Calculated properties

the aqueous cleavage of the Si-H bond of SiH(SiH3)2-H (a cluster model of silicon) by HF with HCl (explicit solvation by 3 extra waters, 1 molar etchant in preassociated form, direct channel, not via an adduct) was studied in ωB97M-V/SMD//B3LYP-D4 (remark: this method missed its lab check), where its Gibbs free energy of activation ΔG‡ at 25 °C for the greatest climb from the reactants or any previously reached minimum equals 95.9 kJ mol⁻¹ and its log10 of the per-bond transition state theory rate in s⁻¹ at 25 °C with 1 M preformed etchant complex equals -4.0.
Within r2SCAN+rVV10, wurtzite GaN with 8.33% Li and 8.33% P on the cation sublattice (zero stress, one Ga40Li4P4N48 special quasirandom structure (SQS)) (remark: not checked against measurements) is found to have a static dielectric constant perpendicular to c at fixed strain of 10.87 and an ε∥(0) for E ∥ c at fixed strain of 12.58.
the hcp Ru(0001) / 2 atomic planes of bcc Ta(110) / hcp Ru(0001) junction (layers given from bottom to top, coincidence supercell of 11:9:11 surface cells, strain ≤ 0.1%, close-packed directions rotated by 5° then 5° from one crystal to the next) was studied in PBEsol + Landauer transport (remark: the same calculation in r2SCAN missed its lab check on sharp joins of pure metals; an idealized interface), where its ASR (area-specific resistance) equals 1.27 fΩ m², its mean electron reflection probability equals 68.1 % and its Landauer–Büttiker conductance per unit area equals 0.5362 ×10¹⁵ S/m².
Within DD-r2SCAN, interstitial H (H_i) in Ge (M_tot = 1 μ_B at q = 0, M_tot = 0 μ_B at q = -1, metastable state at q = 0) (remark: one charge is never the lowest (negative U); from an extrapolated curve; such barriers missed their lab check, and real ones can be far lower) is found to have an Eb,n (classical, CC diagram, q = 0 before capture) of 0.51 eV, a ΔEb for e⁻ capture (Marcus), initial charge state 0 of 0.66 eV, a classical h⁺ capture barrier (CCD curve crossing, q_initial = -1) of 0.00 eV and a hole capture barrier from Marcus theory (initial charge state -1) of 0.00 eV.
Within PBEsol on HSE06 geometries, Ag on Si's site in diamond cubic Si (Fd-3m) (charge -1, spin 1, about C3v symmetry, nucleus: Si with 4 Si at 2.35 to 2.36 Å, 3.85 Å from the atom with the most spin, mean of 6 alike) (remark: the ground state is unsure; the isotropic part lacks core polarization) is found to have an isotropic ²⁹Si hyperfine parameter A_iso of -4.89 MHz and an anisotropic ²⁹Si hyperfine constant b (A∥ = a + 2b) of -1.69 MHz.
An O atom (bonded to 4 Zn at 1.91 to 1.97 Å) in amorphous In-Ga-Zn oxide (In:Ga:Zn = 4:2:3) (defect-free, quenched sample 2) was studied in HSE06 on r2SCAN geometries (remark: such values missed their lab check; a learned potential made the glass), where its electric quadrupole coupling constant C_Q of the O-17 nucleus equals -1.77 MHz.
Within r2SCAN+rVV10, one H2O molecule in hydrogen-free silicon oxycarbide glass with 9 atomic percent carbon (simulated as Si42C10O64) (at the minimum-energy site of one simulation cell, centre 2.67 Å from the closest atom of the guest-free glass, closest contact H···O = 1.94 Å) (remark: not checked against measurements; the glass is a bond-switching model; for the intact gas, which may also react with the glass) is found to have a dissolution energy (referenced to the free gas, negative if favorable) of -0.64 eV and a zero-point energy correction to the solution energy of 0.09 eV.
solid Ti2(C6H12O2)2(dmae)4 (C6H12O2 has SMILES CC(C)([O-])C(C)(C)[O-]) (molecular solid, space group: P-1, formula units per primitive cell: 1) was studied in rev-vdW-DF2, where its ρ equals 1.274 g/cm3.
Within ωB97M-V//ωB97X-D3(BJ), electron-impact ion-pair formation from gas-phase CF3CF=CH2 giving CH2CFCF2⁺ and F⁻ (parent molecule: 2,3,3,3-tetrafluoropropene) (remark: not checked against measurements) is found to have a thermochemical reaction threshold ΔE(0 K) of 9.68 eV.
the solution-phase equilibrium C6H5O3⁻ + [Co(H2O)6]²⁺ ⇌ [Co(C6H5O3)(H2O)4]⁺ + 2 H2O (solvent: water) (ligand, in any protonation state: maltolate) was studied in r2SCAN-D4/SMD//B3LYP-D4 with 12 explicit outer waters (remark: the same calculation in ωB97M-V/SMD missed its lab check; the method's mean absolute error on like measurements is 1.9 log units), where its decadic logarithm of the complexation constant at 25 °C equals 9.2.
the reaction TiI4* + SiH3* → TiI3* + SiH3I* on Si-terminated TiSi(210) (axes b < c < a) was studied in rev-vdW-DF2 (remark: this method missed its lab check; close to its periodic image, so may depend on the cell's size), where its activation barrier with respect to the separately adsorbed reactants equals 0.41 eV.
Within HSE06 hybrid DFT, interstitial Ti (Ti_i) in 4H-SiC (net magnetization 0 μB (q = +4), 1 μB (q = +3)) (remark: an unsure charge correction) is found to have a transition level ε(4+/3+) measured from the VBM of 0.18 eV and a transition level ε(4+/3+) measured down from the CBM of 2.96 eV.
Within r2SCAN-D4//ωB97X-D3(BJ), gaseous Si2 (name: disilicon) (remark: this method's mean absolute error is over its lab check's limit) is found to have an adiabatic electron affinity (AEA) of 2.09 eV.
Within PBEsol ΔSCF on r2SCAN+rVV10 geometries, a surface O atom (bonded to 3 Ti; 2.5 Å below the surface's top heavy atom; one of 9 alike) of bare anatase TiO2(001) (remark: the real surface's full reconstruction is left out) is found to have an O 1s XPS binding energy on the vacuum scale with single-line experimental calibration of 535.51 eV.
Within harmonic transition-state theory on RPBE//rev-vdW-DF2, CH3CNCH3(a) → CH3CNCH2(a) + H(a) on NiSi(111)-Ni/Si (remark: the surface itself rearranges) is found to have a base-10 logarithm of the forward reaction rate constant in s⁻¹ at 200 °C of -2.4, a base-10 logarithm of the forward reaction rate constant in s⁻¹ at 300 °C of 0.1, a base-10 logarithm of the forward reaction rate constant in s⁻¹ at 400 °C of 1.8 and a base-10 logarithm of the per-site reverse rate constant in s⁻¹ at 300 °C and unit coverages of 3.6.
Within r2SCAN+rVV10 on r2SCAN geometries, an extra Mg atom in amorphous SiOₓ with x = 1.5 (averaged over the lowest-energy site in each cell) (remark: not checked against measurements; the glass is a bond-switching model) is found to have a transition level ε(2+/+) measured from the VBM of 1.21 eV and a transition level ε(+/0) measured from the VBM of 1.28 eV.
Within HSE06 hybrid DFT, a W substitutional on Al (W_Al) in ordered Ga0.125Al0.875N (Cm) (ordered alloy, 4-fold N-coordinated 4b site, mean host bond length 1.89 Å, pure-element chemical potentials) (remark: a hybrid suits this metal reservoir poorly; not checked against measurements) is found to have a defect formation energy E^f for a mid-gap Fermi level of 5.21 eV, a most stable charge state with the Fermi level at midgap of 1 e, a ΔEf(q = +3) with the Fermi energy at the VBM of -1.20 eV, a ΔEf(q = +2) with the Fermi energy at the VBM of 0.36 eV, a ΔEf(q = +1) with the Fermi energy at the VBM of 2.59 eV and a ΔEf(q = 0) with the Fermi energy at the VBM of 6.52 eV.
Within a collision-limit estimate on ωB97M-V//PBE0-D3(BJ), the gas-phase reaction [BH2(NH2)]2 → 2 BH2(NH2) (remark: not checked against measurements) is found to have a log10 of the upper limit to the high-pressure-limit rate constant (s⁻¹) at 200 °C of 12.1.
anatase TiO2 with 2 In for Ti and 1 O vacancy in 8 formula units (lowest arrangement found, stress-free, space group P1, the ideal anatase cell's axes a ≤ b, single domain at 0 K and fixed strain) was studied in DFT-LDA (remark: the same calculation in r2SCAN+rVV10 missed its lab check; the anatase cell is probably only metastable; the anatase cell is partly reconstructed), where its smallest principal component of the static permittivity tensor equals 14.2, its intermediate principal static relative permittivity equals 18.0 and its static dielectric constant εs (largest principal component) equals 25.0.
Within rev-vdW-DF2, adsorbed CH3O on Mo(110) with preadsorbed F at 7.1 atoms/nm² (A = 1.12 nm²) is found to have a shortest adsorbate-to-substrate O–Mo bond distance of 2.11 Å, a C–H bond length in the adsorbate of 1.10 Å and a C–O bond length in the adsorbate of 1.45 Å.
Within r2SCAN+rVV10, ferroelectric t-PbTiO3(001) (P4mm) between (001)-oriented palladium plates with no voltage across them (16 cation planes thick, ending in TiO2 below and PbO above, fcc Pd strained to fit the film, abrupt single-domain model, polarized toward the top interface) (remark: not checked against measurements) is found to have an out-of-plane polarisation at the film centre normalised to the bulk value of 93 %.
H-covered InP(110) at a coverage of 10.9 H atoms/nm², starting from the clean surface (cell area 1.47 nm²) was studied in r2SCAN+rVV10 (remark: a rebuilt layer, which a real surface needn't reach; from a provisional projection), where its mean ICOHP of the intact P–In back bonds before modification, for surface P bonded to 1 H of the added atoms equals -4.69 eV and its ICOHP_avg,after of retained P–In back bonds for surface P coordinated by 1 added H equals -4.32 eV.
Within RPBE on rescaled r2SCAN geometries, the V_Si–F complex in RuSi (Pm-3m) (F coordinated by 8 Ru and 6 Si, vacancy formation energy included, F referenced to F2 gas and removed Si to elemental Si) (remark: not checked against measurements) is found to have a heat of solution without zero-point correction of 0.34 eV and a solution energy including r2SCAN zero-point energy of 0.34 eV.
the gas-phase dissociative ionization e⁻ + SbCl3(NH3) → SbCl2(NH3)⁺ + Cl + 2 e⁻ was studied in ωB97M-V//ωB97X-D3(BJ) (remark: not checked against measurements), where its thermochemical reaction threshold ΔE(0 K) equals 9.96 eV.